Computed values

| Formula | Case | Theory | Remark | Result |
|---|---|---|---|---|
| gaseous HfCp2H⁺ | cation of: bis(cyclopentadienyl)hydridohafnium | ωB97M-V//ωB97X-D3(BJ) | - | multiplicity of the electronic ground state 1 |
| gaseous TiH3⁺ | rearranged, cation of: titanium trihydride | ωB97M-V//ωB97X-D3(BJ) | - | multiplicity of the electronic ground state 3 |
| gaseous Pt(OH)⁺ | cation of: hydroxoplatinum | ωB97M-V//ωB97X-D3(BJ) | - | multiplicity of the electronic ground state 3 |
| gaseous Ta(CH3)3Cl | - | ωB97M-V//ωB97X-D3(BJ) | - | ground-state spin multiplicity (2S+1) 2 |
| gaseous LuH2⁺ | cation of: lutetium dihydride | ωB97M-V//ωB97X-D3(BJ) | - | multiplicity of the electronic ground state 1 |
| gaseous [MoMe5]2 | - | ωB97M-V//PBE0-D3(BJ) | spin-contaminated; a ground state's spin is unsure | ground-state spin multiplicity (2S+1) 1 |
| gaseous GaMe(OH2) | name: aqua(methyl)gallium | ωB97M-V//ωB97X-D3(BJ) | - | multiplicity of the electronic ground state 1 |
| gaseous ReO | name: rhenium monoxide | ωB97M-V//ωB97X-D3(BJ) | a ground state's spin is unsure; lacks the spin-orbit correction | multiplicity of the electronic ground state 4 |
| gaseous InH(OEt)⁻ | anion of: ethoxohydridoindium | ωB97M-V//ωB97X-D3(BJ) | - | multiplicity of the electronic ground state 1 |
| gaseous IrClBr2⁺ | cation of: dibromochloroiridium | ωB97M-V//ωB97X-D3(BJ) | a ground state's spin is unsure | multiplicity of the electronic ground state 4 |
| gaseous Ta(NtBu)Br2⁺ | cation of: dibromo(tert-butylimido)tantalum | ωB97M-V//ωB97X-D3(BJ) | - | multiplicity of the electronic ground state 1 |
| gaseous Mo(PhEt)(CO)3 | PhEt: ethylbenzene | ωB97M-V//PBE0-D3(BJ) | - | ground-state spin multiplicity (2S+1) 1 |